formula; space group; system; functional; remark; result
tetragonal F4Fr2H2KSb; I4/mmm, No. 139; -; HSE06; -; Debye temperature Θ_D from the average sound velocity 188.4 K
tetragonal GaInTe4Zn; I-4, No. 82; -; r2SCAN; -; enthalpy of formation -0.48 eV atom⁻¹
monoclinic In2N4ScY; C2/m, No. 12; biaxial ε_∥ = +1.2%, (001) plane; MACE-MPA-0 (machine-learned potential); -; "strain energy 2.660 meV per atom; average in-plane stress (σ_xx + σ_yy)/2 (tensile > 0) 2.652 GPa"
monoclinic As2SSb2SeTe4; P2/m, No. 10; -; rev-vdW-DF2; doubtful: it includes the strain energy of another functional's geometry; enthalpy of formation -0.13 eV atom⁻¹